Calculated properties

r²SCAN + spin-orbit coupling gives Ca6ZrSe8 (Fm-3m) a spin-splitting coefficient α_CB of 0.00 eV Å.
r2SCAN gives orthorhombic La7VO7Se5 (Cmcm, No. 63) a conduction-band effective mass of 14.00 m₀.
r²SCAN+rVV10 shifted to the HSE06 gap gives monoclinic Tl2TaCl4F2 (C2/m, No. 12) a computed excess of the optical onset over the energy gap of 0.13 eV, a photon energy at which the direct absorption coefficient reaches 10 μm⁻¹ of 2.42 eV, an optical absorption coefficient for vertical transitions at a wavelength of 589 nm of 0.00 per μm and a photovoltaic efficiency limit of a 0.5 μm film from direct optical transitions of 11.2 %.
r2SCAN gives NiRu3P8 (P2/m) a maximum ρλ over the transport axes of 66.1 ×10⁻¹⁶ Ω m².
r2SCAN gives tetragonal Zr3Ni5 (P4/mmm, No. 123) a first-neighbor distance r(Zr–Ni) of 2.58 Å.
r2SCAN predicts that Mn2S3 (R-3) has an average net Bader charge per Mn atom of 1.32 e and an average net Bader charge per S atom of -0.88 e.
r2SCAN predicts that rhombohedral LiMg4PdAu2 (R-3m, No. 166) has a wavelength of the dip in reflectivity of 520 nm and a reflectance at the dip of 51 %.
r2SCAN gives trigonal BaPaTaO6 (P-31c, No. 163) an average QTAIM atomic volume of Ba of 26.4 Å^3, an average QTAIM atomic volume of Pa of 16.4 Å^3, an average QTAIM atomic volume of Ta of 9.2 Å^3 and an average QTAIM atomic volume of O of 17.1 Å^3.
r2SCAN gives monoclinic Y6P2SeS3 (C2/m, No. 12) a maximum ρλ over the transport axes of 26.3 ×10⁻¹⁶ Ω m².
r2SCAN gives monoclinic La5TaN6 (C2/m, No. 12) a first-neighbor distance r(Ta–N) of 2.19 Å and a first-neighbor distance r(La–N) of 2.50 Å.
r2SCAN predicts that monoclinic CuTi2O2(PO4)2 (P21/c, No. 14) has a hole eff. mass (c direction) of 6.3 m₀ and an effective mass of holes in the b direction of 9.1 m₀.
r²SCAN+U predicts that cubic CaMn3Ga4O12 (Im-3, No. 204) has an ε_2^inter(3 eV) of 0.72 and an ε_2^inter(5 eV) of 3.7.
r2SCAN gives Sc3CoAl3Ge2 (P-62m) an E_f of -0.77 eV/atom.
r²SCAN+rVV10 shifted to the HSE06 gap predicts that rhombohedral Th2H2TeSe2 (R-3m, No. 166) has a long-wavelength refractive index of 2.78, a high-frequency dielectric constant ε_∞ of 7.73, a refractive index at a wavelength of 589 nm of 3.01, a zero-frequency electronic birefringence Δn(0) of 0.036, a Δn(589 nm) of 0.025 and a V-number of 9.5.
r2SCAN gives tetragonal Nb4NiB (P4/mcc, No. 124) a perceptual lightness L* of 81, a redness (a*) of 0.00, a colour coordinate b* of 4 and a C* (CIELAB color) of 4.
r2SCAN gives Ca4PdPt (C2/c) a V_zz at the Pd nucleus of -8.40 ×10²¹ V/m², an EFG asymmetry (Pd) of 0.54, a Pd quadrupolar coupling constant C_Q (absolute value) of 134 MHz and a highest Pd NQR frequency of 38.2 MHz.
r2SCAN gives η-phase (Nb3Ni2Si) a shear modulus of 64.1 GPa, a Young's modulus (Y) of 174 GPa, a Poisson's coefficient ν of 0.35, a volumetric mass density of 8.12 g/cm^3, a bulk modulus of 199 GPa and a universal elastic anisotropy (A_U) of 0.64.
r2SCAN predicts that tetragonal YPdGa2Al (I-4m2, No. 119) has a NN Ga–Ga separation of 2.42 Å, a first-neighbor distance r(Ga–Al) of 2.55 Å, a first-neighbor distance r(Pd–Ga) of 2.55 Å and a first-neighbor distance r(Y–Ga) of 3.10 Å.
r²SCAN+rVV10 shifted to the HSE06 gap gives RbPrHgTe3 (Cmcm) an index of refraction along a at a wavelength of 589 nm of 3.38, a RI at 589 nm (along b) of 2.99 and a refractive index along the c axis at 589 nm of 3.35.
r2SCAN gives orthorhombic Sr3Rh2Ga9 (Immm, No. 71) an ε_1 at 633 nm of -2.0 and an Im(ε) at 633 nm of 20.
HSE06 gives monoclinic V2OF7 (Pc, No. 7) a computed minimum direct band gap of 3.11 eV.
r2SCAN predicts that Ba3Sr6Mg (P21/m) has an E_f of 0.01 eV/atom.
r2SCAN gives tetragonal Co2RuGa4 (I4/mmm, No. 139) a Ru quadrupolar coupling constant C_Q (absolute value) of 10.4 MHz, a highest Ru NQR frequency of 3.11 MHz, a V_zz at the Ga nucleus of 9.44 ×10²¹ V/m², an EFG asymmetry (Ga) of 0.59, a Ga quadrupolar coupling constant C_Q (absolute value) of 39.0 MHz and a highest Ga NQR frequency of 20.6 MHz.
r2SCAN predicts that NaRa3PdO6 (R-3c) has a J_s of 0.062 T and a P(E_F) of -98 %.